DFT results

According to r2SCAN, the (101) surface of AuPb3 [I-42m] (8.0 Å film) (remark: doubtful: it includes the strain energy of another functional's geometry) has a surface energy σ of 0.41 J m⁻². According to PBEsol+SOC, a (110)-oriented MnFeAs surface [F-43m] (5.7 Å thick) (remark: doubtful) has a surface energy σ of 1.91 J m⁻². According to MS-PBEl, a (001)-oriented Si₃C surface [Cmcm] (8.3 Å thick) (remark: doubtful: it includes the strain energy of another functional's geometry) has a surface energy σ of 1.61 J m⁻². At the r²SCAN+rVV10 level, a (100)-oriented Bi₂Se₃ surface [P2₁/m] (21.7 Å thick) (remark: doubtful: it includes the strain energy of another functional's geometry) shows a surface energy σ of 0.22 J m⁻². According to PET-OMat-S (machine-learned potential), a (11-20)-oriented Rh₄Co surface [R-3m] (4.0 Å thick) has a surface energy σ of 2.29 J m⁻². At the EAM (force field) level, a (100)-oriented WCoNi₂ surface [I4/mmm] (5.2 Å thick) shows a surface energy σ of 2.12 J m⁻². At the PBEsol level, a (110)-oriented cubic Rb₃Bi surface [Fm-3m] (12.6 Å thick) shows a surface energy σ of 0.20 J m⁻². At the MS-PBEl level, a (110)-oriented BaCa₂Mg surface [P4/mmm] (5.5 Å thick) (remark: doubtful: it includes the strain energy of another functional's geometry) shows a surface energy σ of 0.38 J m⁻². At the HSE06 level, a (10-10)-oriented W₃Mo₃Al₂ surface [R32] (8.1 Å thick) (remark: doubtful: it includes the strain energy of another functional's geometry) shows a surface energy σ of 3.23 J m⁻². According to HISS, the (11-20) surface of Ru2NiCu5 [P3m1] (3.9 Å film) (remark: doubtful: it includes the strain energy of another functional's geometry) has a surface energy σ of 1.46 J m⁻². According to PET-MAD-S 1.6 (machine-learned potential), a (11-20)-oriented LaAlSi₂ surface [P-3m1] (10.4 Å thick) has a surface energy σ of 1.00 J m⁻². According to LDA, a (110)-oriented MgScZr₂ surface [P4mm] (11.1 Å thick) (remark: doubtful: it includes the strain energy of another functional's geometry) has a surface energy σ of 1.45 J m⁻². At the vdW-DF-cx level, a (100)-oriented Zn₂NBr surface [Pna2₁] (9.3 Å thick) (remark: doubtful: it includes the strain energy of another functional's geometry) shows a surface energy σ of 0.96 J m⁻². According to SevenNet-0 (machine-learned potential), the (11-20) surface of LiSrP [P-6m2] (4.2 Å film) has a surface energy σ of 0.53 J m⁻². According to PBEsol, a (001)-oriented TaO₂ surface [P2₁/c] (10.1 Å thick) has a surface energy σ of 1.03 J m⁻². According to TM, a (11-20)-oriented SrNiCu₂ surface [R-3m] (4.1 Å thick) (remark: doubtful: it includes the strain energy of another functional's geometry) has a surface energy σ of 1.37 J m⁻².